1. monoclinic Hf2In3Li3Ni4PbZr2 (Cm): hybrid DFT (HSE06) calculated smallest valence-to-conduction band separation at the same k-point 0.63 eV, crystallographic density D_x 9.11 g/cm^3, E_compound − E_competing phases 44 meV per atom